Simulation summary

## Al₄ZnMnTe₈ [P1, no. 1], neutral aluminum self-interstitial (Alᵢ), simulation box of 28 atoms
DFT-r2SCAN results
net spin moment of the cell: 9 μB
largest spin moment on one atom: 4.204 μB

## TiHfSr₂O₆ [I4/m, no. 87], nitrogen substituting for oxygen (N_O) (6-fold site), 8.33% N-doped
PBE+U results
net spin moment of the cell: 1 μB
largest spin moment on one atom: 0.712 μB

## cubic diamond (C), substitutional boron impurity (B_C), substitution level 1/54
AM05 results
remark: doubtful
net spin moment of the cell: 0.031 μB
largest spin moment on one atom: 0.002 μB

## Ga₃InSe₃S [P3m1, no. 156], neutral interstitial hydrogen atom (Hᵢ), simulation box of 32 atoms
DFT-r2SCAN results
remark: doubtful: the moment doesn't fit the electron count, so bands are partly filled on this k-mesh
net spin moment of the cell: 0.558 μB
largest spin moment on one atom: 0.097 μB

## In2Ga3Sb5 [P1], neutral Ga vacancy (site 2 of 3), 30-atom cell
DFT-PBE results
remark: doubtful: the moment doesn't fit the electron count, so bands are partly filled on this k-mesh
net spin moment of the cell: 1.162 μB
largest spin moment on one atom: 0.083 μB

## SnTiS₃Se [P3m1, no. 156], arsenic substituting for selenium (As_Se), substitution level 1/4
PBE+D3(BJ) results
remark: doubtful
net spin moment of the cell: 0.212 μB
largest spin moment on one atom: 0.035 μB

## calcite-type AlBO₃, silicon substituting for boron (Si_B), substitution level 1/8
DFT (LDA) results
net spin moment of the cell: 1 μB
largest spin moment on one atom: 0.425 μB

## alpha-CdSO4 [Pmn21], Ga substituting for Cd, 1 in 4
PBE+D3(BJ) results
remark: doubtful
net spin moment of the cell: 0.333 μB
largest spin moment on one atom: 0.257 μB

## Ba2ZrHfO6 [P4/mmm], neutral Ba vacancy, 30-atom cell
DFT-PBE results
remark: doubtful: the moment doesn't fit the electron count, so bands are partly filled on this k-mesh
net spin moment of the cell: 0.987 μB
largest spin moment on one atom: 0.091 μB

## YLaO₃ [P3m1, no. 156], neutral lanthanum vacancy (V_La), simulation box of 30 atoms
DFT-PBEsol results
net spin moment of the cell: 3 μB
largest spin moment on one atom: 0.270 μB

## Zr₇Sr₂O₁₆ [R3̄, no. 148], neutral interstitial hydrogen atom (Hᵢ), simulation box of 25 atoms
DFT-PBE results
net spin moment of the cell: 1 μB
largest spin moment on one atom: 0.263 μB

## MnNa₅O₄ [Pmn2₁, no. 31], nitrogen substituting for oxygen (N_O) (site 1 of 3), 12.5% N-doped
TPSS results
net spin moment of the cell: 7 μB
largest spin moment on one atom: 3.425 μB

## TiSi3C4 [P3m1], N substituting for C (site 4 of 4), 1 in 16
HSE03 results
remark: doubtful
net spin moment of the cell: 0.500 μB
largest spin moment on one atom: 0.138 μB

## BN [P-6m2], neutral B vacancy (site 1 of 2), 36-atom cell
r2SCAN+rVV10 results
net spin moment of the cell: 2.999 μB
largest spin moment on one atom: 0.592 μB

## AlVLi₂O₄ [P2/m, no. 10], neutral lithium-on-aluminum antisite (Li_Al), simulation box of 32 atoms
DFT-PBE results
net spin moment of the cell: 6 μB
largest spin moment on one atom: 1.366 μB

## W2Mo2S5Se3 [P3m1], neutral Mo vacancy (site 2 of 2), 36-atom cell
r2SCAN+rVV10 results
remark: doubtful
net spin moment of the cell: 0.141 μB
largest spin moment on one atom: 0.052 μB

## GaBP2 [R3m], neutral Ga-on-P antisite (next to 3 B and 1 Ga), under +1.6% of biaxial strain in the (0001) plane ({111} on the underlying cubic axes), 28-atom cell
DFT-PBE results
remark: doubtful: the moment doesn't fit the electron count, so bands are partly filled on this k-mesh
net spin moment of the cell: 0.888 μB
largest spin moment on one atom: 0.150 μB

## Zn₃S₂Se [P3m1, no. 156], arsenic substituting for sulfur (As_S) (site 2 of 2), substitution level 1/8
DFT-PBE results
remark: doubtful: the moment doesn't fit the electron count, so bands are partly filled on this k-mesh
net spin moment of the cell: 0.555 μB
largest spin moment on one atom: 0.218 μB

## Ag2O [P42/nnm], Pt substituting for Ag, under -0.8% of biaxial strain in the (001) plane, 1 in 16
DFT-PBE results
remark: doubtful: it relaxed to a cell whose proportions differ from the given one's by over 8%
net spin moment of the cell: 0.875 μB
largest spin moment on one atom: 0.438 μB

## SnNaSb [P6₃mc, no. 186], neutral tin vacancy (V_Sn), simulation box of 24 atoms
DFT-PBEsol results
remark: doubtful: the moment doesn't fit the electron count, so bands are partly filled on this k-mesh
net spin moment of the cell: 0.710 μB
largest spin moment on one atom: 0.088 μB

## SnRuBa₂O₆ [P4/mmm, no. 123], chromium substituting for tin (Cr_Sn), substitution level 1/4
DFT-r2SCAN results
remark: doubtful
net spin moment of the cell: 11.23 μB

## parascandolaite (MgKF₃), neutral magnesium vacancy (V_Mg), simulation box of 40 atoms
DFT-r2SCAN results
net spin moment of the cell: 2 μB
largest spin moment on one atom: 0.224 μB

## Ag₂ReCl₆ [R3̄, no. 148], neutral silver vacancy (V_Ag), simulation box of 36 atoms
DFT-PBEsol results
remark: not the ground state
net spin moment of the cell: 11 μB
largest spin moment on one atom: 2.305 μB

## 3R-GaSe, neutral selenium-on-gallium antisite (Se_Ga) (site 2 of 2), 28-atom supercell at -1% (0001) epitaxial strain
PBE+D4 results
net spin moment of the cell: 1.064 μB
largest spin moment on one atom: 0.249 μB

## InPS₄ [C2, no. 5], germanium substituting for phosphorus (Ge_P), doped at 1 in 5, biaxially strained by +0.75% in the (100) plane
r2SCAN+D3(BJ) results
remark: doubtful: the moment doesn't fit the electron count, so bands are partly filled on this k-mesh
net spin moment of the cell: 0.704 μB
largest spin moment on one atom: 0.066 μB

## NiRb₂F₆ [Fm3̄m, no. 225], oxygen substituting for fluorine (O_F), 4.17% O-doped
DFT-PBEsol results
net spin moment of the cell: 1 μB
largest spin moment on one atom: 0.630 μB

## Ga5Al3Se8 [P3m1], Si substituting for Al (site 2 of 3), 1 in 12
r2SCAN+rVV10 results
remark: doubtful: the moment doesn't fit the electron count, so bands are partly filled on this k-mesh
net spin moment of the cell: 0.739 μB
largest spin moment on one atom: 0.098 μB

## alpha-cristobalite SiO₂, neutral interstitial fluorine atom (Fᵢ), simulation box of 24 atoms
PW91 results
net spin moment of the cell: 1 μB
largest spin moment on one atom: 0.265 μB

## rhombohedral FeBiO₃ [R3c, no. 161], neutral bismuth vacancy (V_Bi), simulation box of 30 atoms
DFT-PBE results
net spin moment of the cell: 1 μB
largest spin moment on one atom: 3.440 μB

## CrNbHfN₃ [P3m1, no. 156], neutral hafnium vacancy (V_Hf), simulation box of 24 atoms
DFT-HSE06 results
remark: doubtful: the cells may differ in a second way, such as a distortion that only some of them made, so their differences needn't come from the stated change
net spin moment of the cell: 10 μB
largest spin moment on one atom: 2.435 μB

## RuAl2 [I4/mmm], Ag substituting for Ru, under -0.5% of biaxial strain in the (001) plane, 1 in 9
rVV10 results
remark: doubtful: the moment doesn't fit the electron count, so bands are partly filled on this k-mesh
net spin moment of the cell: 0.600 μB
largest spin moment on one atom: 0.087 μB

## GaIn₄As₅ [Cm, no. 8], neutral arsenic-on-indium antisite (As_In) (site 1 of 4), simulation box of 30 atoms
DFT-PBEsol results
remark: doubtful
net spin moment of the cell: 0.221 μB
largest spin moment on one atom: 0.023 μB